{"formula": "BN", "sg": "F4̄3m", "case": "B-site Ni (Ni_{B}), charge +1, spin 1, about Cs symmetry, nucleus: B with 4 N at 1.55 to 1.56 Å, 2.63 Å from the atom with the most spin, mean of 3 alike", "xc": "r²SCAN on HSE06 geometries", "C_Q(¹¹B) [MHz]": 0.43, "Voronoi atomic spin population ρ [electrons]": 0.005}
{"formula": "B1 MgO", "case": "F–Ga defect pair (F_{O}–Ga_{Mg}), charge +1, spin 1/2, about C4v symmetry, nucleus: Ga with 5 O at 1.94 to 2.15 Å, part of the defect and with the most spin", "xc": "DFT-HSE06", "remark": "this charge is never the stable one", "⁶⁹Ga quadrupolar coupling constant C_Q [MHz]": -23.1, "asymmetry of the EFG tensor": 0.00, "Voronoi atomic spin population ρ [electrons]": 0.411, "N_s↑ − N_s↓ in the atom's PAW sphere [electrons]": 0.305, "spin-up minus spin-down p occupation in the atom's PAW sphere [electrons]": 0.070, "N_d↑ − N_d↓ in the atom's PAW sphere [electrons]": 0.001}
{"formula": "a Ga dangling bond (backed by two As and one O) near the interface of Al2O3 on cation-terminated In0.5Ga0.5As(001)", "case": "0.5 Å into the In0.5Ga0.5As from interface 2, the lower cation-terminated (001) face of In0.5Ga0.5As against Al2O3, total charge 0, reaction: Ga-F + H2O → Ga-OH + HF", "xc": "RPBE", "remark": "one path at one site in one model; an end point may not be fully relaxed; the path dips below its start; the path dips below its end; not checked against measurements", "reaction energy, ΔE [eV]": -0.12}
{"formula": "ZnTe (F-43m) with Na on 3.12% of the Zn sites (5.6×10²⁰ cm⁻³)", "case": "periodic array of neutral dopants, at the undoped r2SCAN+rVV10 lattice, no spin-orbit coupling", "xc": "LAK on r²SCAN geometries", "remark": "not checked against measurements", "number of free holes contributed by each dopant atom": 1}
{"formula": "single Cl atom adsorbed on Al(110)", "xc": "transition-state theory on PBEsol with r²SCAN+rVV10's prefactor", "remark": "the same calculation in r2SCAN+rVV10 missed its lab check on barriers; only a scale, as the barrier is under 3 kT", "adatom hop rate per path along the easy diffusion direction at 100 °C [s⁻¹]": 1.1e+11, "adatom hop rate per path along the easy diffusion direction at 250 °C [s⁻¹]": 2.4e+11, "adatom hop rate per path along the easy diffusion direction at 400 °C [s⁻¹]": 3.7e+11}
{"formula": "aqueous acid attack by H₃O⁺ on cluster-modeled SiCN (SiF₃-NHSi(CH₃)₃) with hydrolytic Si-N bond rupture", "case": "3 further explicit waters, etchant at 1 mol/L, associative path", "xc": "LC-ωPBE-D3(BJ)/SMD//B3LYP-D4", "remark": "this method missed its lab check; probably too high, as the hydronium must stay beside the bond; ωB97M-V's Si-N barriers are far below those from measured etch rates", "Δ‡G at 25 °C (greatest increase from the reactants or any preceding local minimum, counting those off the path) [kJ mol⁻¹]": 59.7, "log10 of the reaction rate per bond in 1/s from the Eyring equation at 25 °C with 1 M etchant": 2.3}
{"formula": "amorphous In-Ga oxide (In:Ga = 1:2)", "case": "O atom (bonded to 2 In and 1 Ga; 3.78 Å from the defect) at an O vacancy (charge +2; the missing O was bonded to 2 In and 1 Ga; nearest metals In at 2.2 Å, In at 2.3 Å, Ga at 2.8 Å, Ga at 3.3 Å and Ga at 3.5 Å)", "xc": "HSE06 on r²SCAN geometries", "remark": "such values missed their lab check; a learned potential made the glass; includes a lasting rearrangement of the glass", "NQCC C_Q for ¹⁷O [MHz]": 5.45}
{"formula": "gas-phase dissociative ionization e⁻ + GaMe3(OMe2) → GaMe3 + Me2O⁺ + 2 e⁻", "xc": "CCSD(T)//ωB97X-D3(BJ)", "remark": "not checked against measurements", "0 K thermochemical threshold energy [eV]": 10.51}
{"formula": "reaction of TaI₅ with PH₃ to form Ta(PH₂)I₄ and HI in the gas phase", "xc": "ωB97M-V//ωB97X-D3(BJ)", "remark": "this method missed its lab check on activation energies", "activation enthalpy at 298 K relative to the separated reactants on the singlet surface [kJ mol⁻¹]": 68.6}
{"formula": "bare buckled-dimer Ge(100)-p(2×2) + F (15.6 nm⁻²)", "case": "recoil ejection of GeF3 from the surface, kick along the outward normal to the group GeF3 as a whole, which has 1 Ge-Ge bond to the surface and whose Ge lies 1.12 Å below the highest atom, 1.28 nm² cell at 0 K", "xc": "r²SCAN molecular dynamics", "remark": "this method missed its lab check on differences between elements' cohesive energies; the threshold for a recoil of one of its atoms alone could be quite different", "minimum recoil kinetic energy needed to escape the surface [eV]": 3.63, "recoil-threshold to frozen-atom-removal energy ratio": 1.27}
{"formula": "vacancy on the C site near the SiO₂-on-4H-SiC(112̄0) interface", "case": "6.9 Å into the 4H-SiC from interface 1, at a site bonded to 4 Si", "xc": "DFT-HSE06", "remark": "one site in one model", "net spin magnetic moment in charge state 0 [μB]": 0.00, "shortest Si-Si distance across the vacancy in charge state 0 [Å]": 2.72}
{"formula": "α-quartz SiO₂", "sg": "P3₂21", "case": "Hf–Cu defect pair (Hf_{Si}–Cuᵢ), in its lowest form at each charge", "xc": "DD-r²SCAN", "remark": "the supercell may bias an open shell's anisotropy; not checked against measurements", "lowest principal value of the force dipole tensor at defect charge q = +2, Fermi level at the top of the valence band (positive when it dilates the crystal) [eV]": -5.0, "elastic dipole P_mid (intermediate eigenvalue, positive for outward expansion of the crystal), charge +2, E_F = VBM [eV]": 1.6, "P_1 in the +2 charge state for E_F = E_v (elastic dipole principal values ordered P_1 ≥ P_2 ≥ P_3, positive for dilatation of the crystal) [eV]": 13.1}
{"formula": "the third transition state in the aqueous cleavage of the Si-N bond of Si(NH2)2(OH)-NHSiH3 (a cluster model of silicon nitride) by OH⁻", "case": "4 further explicit waters, etchant at 1 mol/L, associative path; at this point: H transfer", "xc": "ωB97M-V/SMD//B3LYP-D4", "Si(central)–N(leaving) Wiberg index": 0.48, "intrinsic atomic orbital (IAO) charge on the Si center [e]": 1.76, "leaving N atom charge (IAO) [e]": -1.04}
{"formula": "the gas-phase protolysis WO(NH2)2F2 + NH3 → WO(NH2)3F + HF", "xc": "ωB97X-D3(BJ)", "reacting W-F bond length in reactant 1 [Å]": 1.96, "Mayer bond order of the reacting W-F bond in the first reactant": 0.77, "net charge on the W atom in reactant 1 by Hirshfeld partitioning [e]": 0.84, "H–N interatomic distance for the bond undergoing reaction in the second reactant [Å]": 1.01, "Mayer bond order of the second reactant's reacting hydrogen–nitrogen bond": 1.00}
{"formula": "amorphous In-Ga-O with In:Ga = 2:1", "case": "In atom (bonded to 5 O; 3.64 Å from the defect) at interstitial H (charge -1; as H on metal; nearest metals Ga at 1.7 Å, In at 1.9 Å, Ga at 3.0 Å, In at 3.2 Å and In at 3.4 Å)", "xc": "HSE06 on r²SCAN geometries", "remark": "such values missed their lab check, which had only other elements; a learned potential made the glass; the structure isn't a minimum in HSE06; usually not the lowest form at this charge", "C_Q(¹¹⁵In) [MHz]": 258}
{"formula": "an O vacancy holding one H in amorphous In-Nb oxide (In:Nb = 5:1)", "case": "6 sampled sites that can trap electrons, Fermi level at the conduction band minimum", "xc": "DFT-r2SCAN", "remark": "a learned potential made the glass; not checked against measurements; single trapped electrons weren't searched, and may be lower in hybrids", "proportion of sites with a stable charge of +1 [%]": 100}